Computed values

crystal & case & theory & remark & incorporation energy per Ba dopant from rocksalt BaO, with monoclinic HfO2 as by-product [eV per Ba] & doping-induced change in the vacuum-level step (face with the higher undoped vacuum level minus face with the lower) [eV] \\
\hline
freestanding Hf0.5Zr0.5O2 membrane with (001) faces and 6 cation layers, derived from the monoclinic P21/c polymorph & Hf/Zr alternating planes, 2×1 cell, bare surfaces, 1 Ba_Hf and 1 V_O per 53 Å² cell, dopants in the surface cation layer of the face whose vacuum level was lower before doping & r2SCAN on r2SCAN+rVV10 geometries & not checked against measurements; includes a lasting rearrangement of the host & -1.702 & 1.79 \\